Calculations on Hg2MgTe3 in P3m1 with GGA-PBEsol yield a lattice constant a of 4.603 Å and a lattice constant c of 11.18 Å.

Calculations on ZrHfTiGeO8 in No. 6 with r²SCAN yield a mean electron effective mass of 1.70 m_e.

With LDA, we obtain for indium metal(001) in No. 220 (film thickness 7.3 Å) a work function of 4.2 eV. Measurements on In (I4/mmm) find a work function of 4.09 eV (polycrystal, photoelectric effect).

Calculations on NiAsP in No. 29 with MACE-MPA-0 (machine-learned potential) yield a shear modulus (Hill average) of 55.03 GPa and a Young's modulus (Hill average) of 145.0 GPa.

With GGA-PBEsol, we obtain for a (110)-oriented surface of strontiofluorite (strontium difluoride) (film thickness 14.3 Å) an electron affinity of 0.9 eV.

With GGA-PBEsol, we obtain for the niobium cobalt silicide Nb4CoSi in No. 124 a volume of 16 Å³/atom.

Calculations on N-site C (C_{N}) (next to 2 Al and 4 Ga) in aluminum gallium nitride Al2GaN3 in No. 139 (sublattice concentration 1/15) with r²SCAN yield a net spin moment of the cell of 1 μB and a largest spin moment on one atom of 0.195 μB.

Calculations on HfTiZrNbO8 in P2 with SevenNet-l3i5 (machine-learned potential) yield a bulk modulus of 166 GPa.

With GGA-PBEsol, we obtain for a neutral Se monovacancy (V_{Se}) (4-fold site) in titanium selenide Ti3Se4 in No. 176 (periodic cell with 28 atoms) a mean outward shift of the defect site's first shell of neighbours of 0.074 Å and a largest shift of a host atom of 0.086 Å.

With rev-vdW-DF2, we obtain for gallium(III) antimonide-I(110) (film thickness 4.4 Å) an electron affinity of 4.1 eV. When it is measured, the electron affinity is 4.06 eV (single crystal, (110) face, photoelectric threshold minus gap).

With GGA-PBE, we obtain for a neutral W monovacancy (V_{W}) in tantalum tungsten sulfide TaWS4 in No. 187 (24-site supercell, all Δμ = 0 relative to the elemental phases) (remark: doubtful: it includes the strain energy of another functional's geometry) a formation energy of 6.1 eV.

With GGA-PBEsol, we obtain for the neutral O self-interstitial (O_{i}) in sodium chromium oxide in No. 12 (periodic cell with 32 atoms) a net spin moment of the cell of 0.000 μB and a largest spin moment on one atom of 2.678 μB.

With GGA-PBEsol, we obtain for Si-site Bi (Bi_{Si}) (site 2 of 2) in α-trisilicon tetranitride (sublattice concentration 1/12) (remark: doubtful) a net spin moment of the cell of 0.499 μB and a largest spin moment on one atom of 0.083 μB.

With GGA-PBEsol, we obtain for a (11-20)-oriented surface of titanium chromium carbide TiCrC2 in No. 166 (film thickness 5.9 Å) (remark: doubtful) a surface energy of 3.1 J/m2.

Calculations on a (001) surface slab of palladium (approx. thickness 10 Å, Ir instead of the outermost Pd) with GGA-PBE yield a mean distance to the nearest neighbour of 2.711 Å, a height between the outermost atoms of 7.698 Å and a distance from a replaced site to the nearest atom of the rest of the film of 2.692 Å.

Calculations on Ge-site Ga (Ga_{Ge}) in argutite (germanium oxide) (sublattice concentration 1/8) with LDA yield a calculated widest gap near the Fermi level of 1.484 eV and a calculated gap between filled and empty levels of 0.000 eV. When undoped GeO2 (rutile, P42/mnm) is measured, the band gap is 4.68 eV.

With GGA-PBE, we obtain for the yttrium scandium nitride YSc4N5 in No. 12 a lowest optical phonon at the zone centre (negative if imaginary) of 174.1 cm⁻¹.

Calculations on Li2TaNbO6 in R-3 with SevenNet-0 (machine-learned potential) (remark: without LO-TO splitting) yield a highest zone-center phonon frequency of 859 cm-1.

Calculations on InGaPSb in No. 156 with GGA-PBEsol yield a volume of 27 Å³/atom.

With LDA, we obtain for the (11-20) surface of ScH2Cl in P6/mmm (5.4 Å film) an electron affinity of 4.4 eV.

With GFN1-xTB (tight binding), we obtain for a neutral Si antisite on the C site (Si_{C}) (next to 3 Ge and 1 Si) in ordered Ge1.5Si1.5C in No. 156 (periodic cell with 32 atoms) a density of states within about 0.4 eV of the Fermi level of 0.114 states/eV per atom.

With LDA, we obtain for a (010)-oriented surface of Ti-Nb-Mo compound TiNbMo2 in No. 44 (film thickness 8.8 Å) a work function of 4.3 eV.

Calculations on the (11-20) surface of CdZnTe2 in R3m (4.4 Å film) with RPBE yield an electron affinity of 2.7 eV.

With revPBE, we obtain for the neutral Li interstitial (Li_{i}) in KNaBr2F8 in No. 97 (periodic cell with 24 atoms) a net spin moment of the cell of 1 μB and a largest spin moment on one atom of 0.278 μB.